Simulation summary

compound & symmetry & method & bulk elastic modulus [GPa] \\
\hline
AgBiTeO$_6$ & P$\bar{3}$1c & r2SCAN & 79 \\